DFT results

## short-circuited SrIrO₃/BaTiO₃/SrIrO₃ (001) capacitor with a tetragonal P4mm film and IrO₂-terminated electrodes, 17 cation planes thick, ending in BaO, cubic perovskite SrIrO3 strained to fit the film, abrupt single-domain model, at the interface that the polarization points toward
r²SCAN+rVV10 results
remark: not checked against measurements
areal density of contacts between barium in the film and iridium in the electrode: 25.4 per nm²
minimum d(Ba–Ir) across the interface (film Ba, electrode Ir): 3.38 angstrom
mean interfacial bond length between film Ba and electrode Ir: 3.38 angstrom
areal density of contacts between barium in the film and strontium in the electrode: 6.4 per nm²
minimum d(Ba–Sr) across the interface (film Ba, electrode Sr): 3.91 angstrom
mean interfacial bond length between film Ba and electrode Sr: 3.91 angstrom